DFT results

Experimentally, SnTe (Fm-3m) has a zone-centre TO phonon of 3.2 meV, or 25.8 cm⁻¹ (rock salt, 4 K). We ran DFT-PBEsol on rock-salt SnTe (Fm-3m) (remark: without LO-TO splitting) and found that its highest-frequency Γ mode without LO–TO splitting is 34 cm^-1.